Compound; System; Method; Remark; Result
hydroxylated monoclinic HfO2(-111), with 2.3 terminal OH and 2.3 bridging OH per nm²; "reaction C4H9S* + H* → BuSH at a full inhibitor layer of butanethiol (bound by BuSH + OH* → C4H9S* + H2O; 3.8 per nm²), 1.31 nm² cell"; transition-state theory on rev-vdW-DF2//r2SCAN+rVV10; r2SCAN+rVV10 missed its lab check on layers' densities and losses; "activation energy from the local Arrhenius slope for gaseous product desorption at 250 °C 1.04 eV; log10 k in s⁻¹ for the product desorption step at 250 °C 8.0"
bare Ru(0001); "reaction C4H7O2* + H2O → nPrCOOH + OH* at a full inhibitor layer of butanoic acid (bound by nPrCOOH → C4H7O2* + ½ H2; 6.3 per nm²), 1.57 nm² cell"; rev-vdW-DF2//r2SCAN+rVV10; r2SCAN+rVV10 missed its lab check on layers' densities and losses; "adsorbed-product state energy with respect to the isolated reactants 0.29 eV; ΔE_rxn (separated reactants → separated products) 1.31 eV; energy of desorption of the volatile product 1.02 eV"
bare W(110) surface; "reaction [C6H13S]* + Hf(NMe2)4 → NMe2* + [C6H13S]Hf(NMe2)3 (Hf(NMe2)4 = tetrakis(dimethylamido)hafnium) at a full inhibitor layer of hexanethiol (bound by HexSH → C6H13S* + ½ H2; 6.1 per nm²), 1.48 nm² surface unit cell, gas-phase pressure of 10 Pa"; transition-state theory on optB88-vdW//r2SCAN+rVV10; "not checked against measurements; from a constrained structure, not a true saddle; with estimated vibrations"; log10 of the first-order rate constant for reaction of the adsorbed species, in s⁻¹, at 250 °C -106.2
bare Cu(111) surface; "reaction Ta(NtBu)(NMe2)3 → Ta(NtBu)(NMe2)2* + NMe2* (Ta(NtBu)(NMe2)3 = (tert-butylimido)tris(dimethylamido)tantalum) at a full inhibitor layer of butanethiol (bound by BuSH → C4H9S* + ½ H2; 6.1 per nm²), less one molecule per cell,, 1.48 nm² surface unit cell, gas-phase pressure of 10 Pa"; transition-state theory on optB88-vdW//r2SCAN+rVV10; "not checked against measurements; a surface atom is drawn up, over an unknown barrier; an inhibitor lifts off the surface, over an unknown barrier; an unconfirmed saddle; includes a rearrangement of the surface; the inhibitors move aside, over an unknown barrier; with estimated vibrations"; log10 of the first-order rate constant for reaction of the adsorbed species, in s⁻¹, at 250 °C -8.0